First-principles data

| formula | symmetry | case | functional | remark | result |
|---|---|---|---|---|---|
| ordered Mg0.5Zn0.5S | #115 | - | DFT-r2SCAN | - | high-frequency dielectric constant ε_∞ (r2SCAN) 4.53 |
| CuMnVO4 | Cmcm | - | DFT-HSE06 | - | ΔH_f -1.9 eV/atom |
| Zr3GaN | #63 | - | DFT-r2SCAN | - | 300 K resistivity of 8-nm-wide square nanowires from r2SCAN, corrected for spin-orbit interaction where applicable 23.7 μΩ·cm; electron Drude lifetime τ_D at T = 300 K from r2SCAN, with spin–orbit correction if any 9.9 fs; phonon contribution to the resistivity at 77 K from Ziman's formula with the r2SCAN functional and any spin-orbit coupling (SOC) correction 4.40 μΩ·cm; plasma energy ħω_p calculated with r2SCAN, including any SOC shift 3.84 eV; r2SCAN phonon-limited temperature coefficient of resistivity α at 300 K with any correction for spin-orbit coupling 0.380 % per K; resistivity along the most resistive direction divided by that along the least resistive (r²SCAN, any spin-orbit correction included) 5.23 |
| Na3Cu2FeO6 | #12 | - | r2SCAN+U | - | cell volume per atom 11 Å^3/atom |
| SnV6O12 | #148 | - | r2SCAN+U | - | crystallographic density D_x 5.36 g/cc; decomposition energy ΔE_d (compound minus competing phases) 61 meV/atom; electronic DOS g(E_F) 0.25 per eV per atom |
| Sr5Ag2O8 | #71 | - | DFT-r2SCAN | - | cell volume per atom 16 Å^3/atom |
| Mg2Zn3SeS4 | Cm | - | r2SCAN+rVV10 | - | magnetic moment per atom 0.0 μ_B/atom |
| ScInTe3 | R3c | - | r2SCAN+rVV10 | - | shear elastic modulus 19 GPa; tensile modulus 52 GPa |
| tetragonal SnO | - | - | r2SCAN+rVV10 | without scattering by electrons | r2SCAN-BTE κ_l ∥ a at 300 K 11.99 W m-1 K-1; κ_ph(300 K) parallel to b from the Peierls–Boltzmann equation at the r²SCAN level 11.99 W m-1 K-1; c-axis κ_lat at 300 K from first-principles Boltzmann transport (r²SCAN) 3.63 W m-1 K-1; average lattice thermal conductivity κ_L at 300 K without isotope scattering (Boltzmann transport equation, r2SCAN) 9.32 W m-1 K-1; κ_L along the highest-κ direction at 300 K (r2SCAN, BTE) 11.99 W m-1 K-1 |
| ScMn4Al8 | I4/mmm | (100) surface | DFT-r2SCAN | - | surface formation energy 1.6 J/m^2 |
| BaSrDy4O8 | #26 | - | DFT-r2SCAN | - | crystallographic density D_x 7.89 g/cc; decomposition energy ΔE_d (compound minus competing phases) 4 meV/atom |
| SbAsTe3 | #12 | (401)-oriented surface | r2SCAN+rVV10 | - | surface formation energy 0.2 J/m^2 |
| InTeBr | #14 | - | DFT-HSE06 | - | calculated VBM–CBM gap 2.5 eV |
| AuGa | Pnma | - | Ziman's formula (on r2SCAN's electron-phonon coupling, with PBEsol's spin-orbit correction) | - | r2SCAN phonon-limited temperature coefficient of resistivity α at 300 K with any correction for spin-orbit coupling 0.342 % per K |
| TiSnSi | C2/c | - | DFT-r2SCAN | - | shear elastic modulus 38 GPa; tensile modulus 97 GPa |
| Ni3Sn4 | C2/m | - | DFT-r2SCAN | - | magnetic moment per atom 0.0 μ_B/atom |
| wolframite InNbO4 | - | - | DFT-HSE06 | - | electron complexity factor (HSE06) 2.3; HSE06 electron effective mass along the lightest direction 1.03 m0; m_e* (HSE06, heaviest direction) 1.73 m0; smallest HSE06-calculated vertical energy difference between the electron band and the next band near the CB edge 0.10 eV; assured n-type complexity factor calculated with the HSE06 hybrid functional 2.1; assured HSE06 electron DOS effective mass 2.04 m0 |
| Na3Sr3Cd | #44 | - | DFT-r2SCAN | - | crystallographic density D_x 2.50 g/cc; decomposition energy ΔE_d (compound minus competing phases) 78 meV/atom; electronic DOS g(E_F) 0.76 per eV per atom |
| CuNi3O6 | P-1 | - | DFT-r2SCAN | - | cell volume per atom 10 Å^3/atom |
| Th5As4Se | Immm | (105) surface | DFT-r2SCAN | - | work function φ 3.0 eV |
| Tm3MgRh4 | #166 | - | DFT-r2SCAN | 4f moments left out | magnetic moment per atom 0.0 μ_B/atom |
| ScAlO3 perovskite | - | - | Boltzmann equation in the hybrid HSE06 | - | relative weight of the Wigner coherence term in κ_lat at 300 K (BTE with the HSE06 hybrid functional) 6.00 %; κ_L,max/κ_L,min at 300 K (HSE06, BTE) 1.16; lowest directional lattice thermal conductivity at 300 K from the Boltzmann transport equation with HSE06 10.09 W m-1 K-1; mean frequency-normalised phonon linewidth at 300 K from HSE06 Boltzmann transport 1.30 %; HSE06 lattice thermal conductivity κ_lat at 300 K, averaged over x, y and z 10.86 W m-1 K-1 |
| HgCd2Te2Se | #119 | - | r2SCAN+rVV10 | - | shear elastic modulus 14 GPa; tensile modulus 37 GPa |
| Rb5AuI4 | #139 | temperature: 300, bands: hse06, carriers: holes, doping: 19 | AMSET (r2SCAN's bands fitted to HSE06's, with spin-orbit coupling) | - | μ_h (AMSET, 300 K) 0.79 cm²/Vs; AMSET hole mobility along the second-best axis at 300 K 1 cm²/Vs; POP share of the total hole scattering rate at 300 K (pure crystal) 96 %; hole POP scattering rate at 300 K (undoped crystal) 736.2 per ps; hole mobility at p = 10¹⁹ cm⁻³ and 300 K (AMSET) 1 cm²/Vs; σ (p = 10¹⁹ cm⁻³, 300 K, AMSET) 2 S/cm |